First-principles data

Ca4N2HBr [R-3m, No. 166] (at the lattice parameters of Sr4N2HBr) was studied in HSE, where its calculated minimum direct band gap equals 3.103 eV.
Mg3Ga2O6 [R3m, No. 160] (at the lattice parameters of Mg3In2O6) was studied in HSEsol, where its calculated minimum direct band gap equals 3.337 eV.
InAlS2 [Cm] (on the lattice of InAlSe2) was studied in GGA-PBEsol, where its calculated minimum direct band gap equals 1.410 eV.
Within HSE, NaAgGaBO4 [I-4] is found to have a calculated minimum direct band gap of 4.044 eV.
Ga2TeSe2 [P1] (+1.2% biaxial strain in the (001) plane) was studied in HSE, where its calculated minimum direct band gap equals 2.005 eV.
Within HSE, Sn4SO7 [R3, No. 146] is found to have a calculated minimum direct band gap of 1.819 eV.
Ca2LaBiO6 [R-3, No. 148] was studied in HSE, where its calculated minimum direct band gap equals 4.334 eV.
RbPbCl3 [R-3c, No. 167] (at the lattice parameters of RbPbBr3) was studied in r²SCAN+SOC, where its calculated minimum direct band gap equals 1.905 eV.